Simulation summary

compound	space group	system	theory	remark	result
NbTaHfC$_{3}$	I4mm	(110) surface, 6.7 Å film	r²SCAN	-	E$_{surf}$ 1.60 J m⁻²
Al$_{2}$GaScN$_{4}$	Pm	-	GGA-PBEsol	-	calculated width of the largest electronic gap close to E$_{F}$ 2.998 eV; calculated energy separation between the highest filled and lowest empty states 2.998 eV
ordered Mg$_{0.5}$Zn$_{0.5}$Se	P3m1	(11$\bar{2}$0) surface, 4.1 Å film	PBE0@PBE	-	calculated bandgap energy 4.55 eV
IrAl3	C2/m	(010) surface, 4.4 Å film	GGA-PBEsol	-	WF 4.56 eV
rutile germanium dioxide	-	(110) surface, 6.3 Å film	r²SCAN	-	electron affinity (EA) 5.83 eV
ZnO (zinc oxide)	-	(110) thin film, about 9 Å thick	LDA	doubtful	WF 5.51 eV
GeSb$_{2}$Se$_{2}$Te$_{2}$	R3m	two-dimensional crystal, 1 layer	HSE03	doubtful	valence band maximum below the vacuum level 6.11 eV
chalcopyrite BeSiAs$_{2}$	-	(110) surface, 11.3 Å film	GGA-PBEsol	-	E$_{surf}$ 1.00 J m⁻²
Al$_{4}$GaP$_{4}$As	R3m	(11$\bar{2}$0) surface, 7.8 Å film	GGA-PBEsol	doubtful: the cell isn't fully relaxed	electron affinity (EA) 4.42 eV
Ti4SnGeO12	C222	-	GGA-PBEsol	-	mean atomic volume 19.8 Å³/atom
CuAgBr$_{2}$	R3m	-	GGA-PBEsol	-	calculated bandgap energy 0.27 eV
Sb$_{3}$GaSe$_{4}$Te$_{2}$	-	two-dimensional crystal	r²SCAN	doubtful	valence band maximum below the vacuum level 5.05 eV